First-principles data

When monoclinic ordered GeS0.6Te0.4 [C2/m, #12] is calculated with SevenNet-l3i5 (machine-learned potential), the compression modulus is 46 GPa.